We ran ωB97M-V//ωB97X-D3(BJ) on gaseous SbCl2 (name: antimony dichloride) (remark: a ground state's spin is unsure) and found that its Sb(5p) character of the attached electron's orbital at the anion's equilibrium geometry is 88 %, its Cl(3p) character of the attached electron's orbital at the anion's equilibrium geometry is 10 % and its rms radius of the added electron's orbital at the anion equilibrium geometry is 1.9 Å.

When gaseous SbBr2(NH2) (name: amidodibromoantimony) is calculated with ωB97M-V//ωB97X-D3(BJ), the Sb(5p) character of the attached electron's orbital at the anion's equilibrium geometry is 75 %, the Br(4p) character of the attached electron's orbital at the anion's equilibrium geometry is 11 %, the N(2p) character of the attached electron's orbital at the anion's equilibrium geometry is 10 % and the rms radius of the added electron's orbital at the anion equilibrium geometry is 2.0 Å.

We ran ωB97M-V//ωB97X-D3(BJ) on gaseous SbCl2(SH) (name: dichloro(sulfanyl)antimony) and found that its Sb(5p) character of the attached electron's orbital at the anion's equilibrium geometry is 74 %, its S(3p) character of the attached electron's orbital at the anion's equilibrium geometry is 13 %, its Cl(3p) character of the attached electron's orbital at the anion's equilibrium geometry is 11 % and its rms radius of the added electron's orbital at the anion equilibrium geometry is 2.0 Å.

We ran ωB97M-V//ωB97X-D3(BJ) on gaseous SbH2(NCO) (name: dihydrido(isocyanato)antimony) and found that its Sb(5p) character of the attached electron's orbital at the anion's equilibrium geometry is 77 %, its N(2p) character of the attached electron's orbital at the anion's equilibrium geometry is 9 %, its excess-electron orbital weight outside the occupied free-atom shells (relaxed anion) is 4 % and its rms radius of the added electron's orbital at the anion equilibrium geometry is 2.2 Å.

When gaseous SbH2Br (name: bromodihydridoantimony) is calculated with ωB97M-V//ωB97X-D3(BJ), the Sb(5p) character of the attached electron's orbital at the anion's equilibrium geometry is 70 %, the Br(4p) character of the attached electron's orbital at the anion's equilibrium geometry is 25 % and the rms radius of the added electron's orbital at the anion equilibrium geometry is 2.4 Å.